First-principles data

With r2SCAN, we obtain for hexagonal PdSn in P6$_3$/mmc, no. 194 an energy of formation of -0.49 eV/atom.
Calculations on PtSi2As4 in P21/c with r2SCAN+rVV10 yield an energy of formation of -0.18 eV/atom.